Computed values

* hydrogenated amorphous silicon carbonitride (SiCN:H) with 21% H (modelled as Si46N32C26H28), reaction Si-N + H2O → Si-OH + H-N of one molecule with one Si-N bond, mean over 3 typical bonds: r2SCAN+rVV10 (remark: barely checked against measurements; the glass is a bond-switching model; this glass's gap and easiest reactions may be those of defects; probably about 0.2 eV too low, to judge by coupled cluster on molecules; many such bonds gave no path; at some sites the attacked bond doesn't fully break; at some sites a higher saddle may lie on the way) reaction barrier measured from the free molecule and the empty glass 1.59 eV
* alpha-quartz silicon dioxide (P3221), Be_{Si} defect, charge -2, C2 symmetry, atom: the defect's Be, with 4 O as neighbours: PBEsol at r2SCAN's lattice largest wavenumber from the one-atom partial Hessian (rest of the lattice frozen) 702 cm-1
* hydroxylated α-Al2O3(0001) with a bridging OH density of 15.3 nm⁻², band of the O-H stretch of OH bonded to two Al (the higher in wavenumber of 2 such; 3 modes per cell) at the reacting site before the step O-H* + SiMe3Cl → O-SiMe3* + HCl, 1.4 nm² cell: DFT (PBEsol) mean internuclear distance r of the bonds taking part in the stretch 0.968 Å
* amorphous InGaZnO4 (cooled at 3 K/ps), O vacancy (charge +1; the missing O was bonded to 2 In and 1 Ga; nearest metals Ga at 1.7 Å, In at 1.9 Å, In at 2.4 Å, Zn at 3.2 Å and Zn at 3.3 Å): LAK on r2SCAN geometries (remark: not checked against measurements; a learned potential made the glass; this form is never the stable one in HSE06) root-mean-square width of the entire electron spin resonance spectrum arising from indium, gallium and hydrogen hyperfine interactions 109.7 mT, square root of the second central moment of the full EPR spectrum due to In, Ga and H hyperfine interactions without the nucleus contributing most 47.0 mT, participation ratio P of the spin distribution (~170-atom cell, whole cell = 1) 0.052
* Si3N4 on the polar faces of Al0.25Ga0.75N, N atom (bonded to 1 Si at 1.90 Å and 3 Ga at 1.97 to 2.12 Å; 5.1 Å from the defect's centre; 0.6 Å into the Al0.25Ga0.75N from the interface at the N face (000-1) of Al0.25Ga0.75N) at an N vacancy (charge +1; 1.4 Å into the amorphous Si3N4 from the interface at the N face (000-1) of Al0.25Ga0.75N) in a stack: HSE06 ΔSCF (remark: atoms' shifts narrowly missed their lab check; one small model of the interface; atoms move off their sites) N 1s core-level shift (CLS) from the mean binding energy inside the Al0.25Ga0.75N in the absence of the defect 0.98 eV
* interstitial C at the asymmetric 86° grain boundary (8 -9 1 5)/(4 -3 -1 -15) in hcp Ru, site ranked 80 of 84 from the most stable by a learned potential, 0.97 solute atoms per nm²: RPBE (remark: not checked against measurements) ΔE_seg (reference: solute at its most stable site in bulk Ru, negative = favourable) 0.80 eV
* titanium mononitride (Fm-3m), I_{i} defect, most stable site, I takes a site of N and pushes that atom out, I next to 6 Ti and 13 N, host N displaced off the lattice sites, I taken from I2 gas: r2SCAN+rVV10 on rescaled r2SCAN geometries (remark: not checked against measurements; the small cell strains the interstitial, raising its energy) E_sol (no ZPE) 14.93 eV, E_sol incl. r2SCAN ZPE 14.96 eV
* diamond cubic silicon, Rh_{Si} defect, net spin 0 μB at charge +1 and 1 μB at charge 0: r2SCAN meta-GGA (remark: other motions may carry the capture; the carrier changes its orbital on the way; such barriers missed their lab check, and real ones can be far lower) Marcus barrier for electron capture in charge state +1 0.13 eV
* the reaction BCl* → B* + Cl* on Mo(111): rev-vdW-DF2 (remark: this method missed its lab check; the saddle has no imaginary mode on a rigid slab; the saddle is mainly another motion than the bond's breaking) forward activation barrier from the adsorbed reactant 0.02 eV
* gaseous MoFCl, name: chlorofluoromolybdenum: binary-encounter-Bethe (BEB) theory on Hartree-Fock orbitals with an ωB97M-V threshold (remark: not checked against measurements; Hartree-Fock's electronic state may differ from DFT's) electron-impact total ionization cross section (TICS) at 10 eV 0.0894 Å², electron-impact total ionization cross section (TICS) at 12 eV 0.328 Å², electron-impact total ionization cross section (TICS) at 15 eV 1.30 Å², electron-impact total ionization cross section (TICS) at 20 eV 3.23 Å², electron-impact total ionization cross section (TICS) at 30 eV 5.86 Å², electron-impact total ionization cross section (TICS) at 50 eV 8.02 Å²
* parallel bilayer of BN midway between Ab Bc and Ab Ca stacking, at -1% biaxial strain, sites lettered from the bottom, anions in capitals: rev-vdW-DF2 (remark: not checked against measurements; sensitive to the choice of valence shells) energy relative to Ab Bc stacking 3.99 meV per unit cell, interlayer separation measured between the facing planes of atoms 3.319 Å
* amorphous oxide with a metal composition of In:Ga:Zn = 2:1:1, 36 In atoms, defect-free, quenched sample 2: HSE06 on r2SCAN geometries (remark: such values missed their lab check, which had only other elements; a learned potential made the glass) all-site mean magnitude of C_Q (e²qQ/h) for ¹¹⁵In 205 MHz, average absolute nuclear quadrupole coupling constant (C_Q) of ¹¹⁵In for the 16 sites with 5-fold oxygen coordination 216 MHz, average absolute nuclear quadrupole coupling constant (C_Q) of ¹¹⁵In for the 18 sites with 6-fold oxygen coordination 193 MHz
* HfO2(-111) (monoclinic, hydroxylated, 2.3 terminal OH nm⁻² + 2.3 bridging OH nm⁻²), C atom (bonded to 2 H, C and Al, and to Hf of the surface) of intact adsorbed AlEt3, coverage 0.76 per nm²: PBEsol ΔSCF on r2SCAN+rVV10 geometries (remark: not checked against measurements; a bond of the surface opens) XPS chemical shift of C 1s with respect to C bound to 2 H, C and Al in gaseous triethylaluminium -0.72 eV
* interstitial H in amorphous Ga2O3, charge +1, as a hydroxyl whose O is bonded to Ga at 1.87 Å, Ga at 1.98 Å, with the next O 1.81 Å from H: r2SCAN meta-GGA (remark: a learned potential made the glass; this method's wavenumbers just missed their lab check) O-H stretching frequency in the harmonic approximation 3384 cm-1, R_O-H 0.983 Å, q_Bader(H) 0.63 e
* amorphous oxide with a metal composition of In:Ga:Zn = 1:3:2, O atom (bonded to 3 Ga; to 1 In and 2 Ga without the defect; 3.38 Å from the defect) at interstitial H (charge -1; as a hydroxyl; nearest metals Zn at 2.4 Å, In at 2.7 Å, In at 2.8 Å, Ga at 2.8 Å and Ga at 3.0 Å): LAK on r2SCAN geometries (remark: such values missed their lab check; a learned potential made the glass; it may ionize in a larger cell; metals trap two of the electrons, and in HSE06 such forms are almost never as stable as charge +1) ¹⁷O quadrupolar coupling constant C_Q 3.98 MHz
* CCHCHCCCH2CH2CO* → CH2CH2CCCHCHC* + CO* on Ir(211): optB88-vdW//rev-vdW-DF2 (remark: the same calculation in rev-vdW-DF2 missed its lab check) forward activation barrier from the adsorbed reactant 0.77 eV